{"formula": "SrLaPt", "sg": "Pmmn", "xc": "r²SCAN+rVV10", "width of the photon-energy range with hyperbolic dispersion [eV]": 0.00, "average interband dielectric loss factor ε″ over the 800–2500 nm band": 30}
{"formula": "Sr2Pd4GeP3", "sg": "P-4m2", "xc": "r2SCAN meta-GGA", "width of the photon-energy range with hyperbolic dispersion [eV]": 0.00, "average interband dielectric loss factor ε″ over the 800–2500 nm band": 31}
{"formula": "HoRh2Si2", "sg": "I4/mmm", "xc": "r2SCAN meta-GGA", "width of the photon-energy range with hyperbolic dispersion [eV]": 0.00, "average interband dielectric loss factor ε″ over the 800–2500 nm band": 32}
{"formula": "Sr2InGe2", "sg": "P4/mbm", "xc": "r2SCAN meta-GGA", "width of the photon-energy range with hyperbolic dispersion [eV]": 0.00, "average interband dielectric loss factor ε″ over the 800–2500 nm band": 26}
{"formula": "YRh2Pt", "sg": "R-3m", "xc": "r2SCAN meta-GGA", "width of the photon-energy range with hyperbolic dispersion [eV]": 0.00, "average interband dielectric loss factor ε″ over the 800–2500 nm band": 66}
{"formula": "Sc2CrAl3", "sg": "P63/mmc", "xc": "r2SCAN meta-GGA", "width of the photon-energy range with hyperbolic dispersion [eV]": 0.00, "average interband dielectric loss factor ε″ over the 800–2500 nm band": 35}
{"formula": "LaRh3Sn2", "sg": "P6mm", "xc": "r2SCAN meta-GGA", "width of the photon-energy range with hyperbolic dispersion [eV]": 0.00, "average interband dielectric loss factor ε″ over the 800–2500 nm band": 24}
{"formula": "Sc3Zr3RuTe2", "sg": "P-62m", "xc": "r2SCAN meta-GGA", "width of the photon-energy range with hyperbolic dispersion [eV]": 0.00, "average interband dielectric loss factor ε″ over the 800–2500 nm band": 43}